First-principles data

- ZrTiCu (P4/nmm, #129), (100) surface, film 6.1 angstroms in thickness: r²SCAN average DOS within approximately ±0.2 eV of the Fermi level 1.217 states/eV per atom
- MgCrF6 (P312, #149), neutral interstitial F (F(i)), 24-atom supercell: r²SCAN maximum atomic displacement in the host lattice 0.535 angstrom
- Sr2AuAl (R3m, #160): MS0 (remark: doubtful: it includes the strain energy of another functional's geometry) formation energy from the elements -0.54 eV per atom
- ilmenite-type LiNbO3 (R-3, #148), Pd-for-Li substitution (PdLi), sublattice concentration 1/8: GGA-PBEsol M_tot per cell 1 μ_B, maximum site-projected spin moment 0.709 μ_B